First-principles data

compound, symmetry, system, theory, remark, result
Li2PbF6, R3, "point defect Mg_Li (site 1 of 2), on 1 of 8 sublattice sites", GGA-PBEsol, -, substitutional energy -2.0 eV
K2SnZrSe4, P2/m, "point defect In_Zr, on 1 of 4 sublattice sites", mBEEF, doubtful, substitutional energy 2.9 eV
GaSnBi, -, "film with its surfaces parallel to the (110) planes, approx. thickness 12 Å, Zn instead of the outermost Ga", GGA-PBEsol, -, average distance from each atom to its closest neighbor 2.958 angstrom; z_max − z_min of the atomic positions 9.605 angstrom; separation between a replacement atom and the closest atom in the rest of the thin film 2.854 angstrom
CoSi, Pnma, "(100) surface, 7.9 Å film", r²SCAN+rVV10, -, density of states within about 0.2 eV of the Fermi energy 0.485 states/eV per atom; spin polarisation of the electronic states near the Fermi level -2.01 %; maximum local spin moment 1.266 Bohr magnetons
ordered Hf0.25Ti1.75N (010), Imm2, d_slab = 10.4 Å, r²SCAN+SOC, -, workfunction 3.6 eV
In4Ga2Te3Se3, Cm, "sheet, 1 layer", HISS, doubtful, E_vac − E_CBM 3.9 eV
W2S3Te, C2/m, "sheet, 2 layers", HSE06+D3(BJ), -, E_vac − E_CBM 3.2 eV
VIr2Zn, P4/mmm, "point defect Cu_Zn, on 1 of 8 sublattice sites", PET-MAD-S 1.6 (machine-learned potential), -, substitutional energy 0.7 eV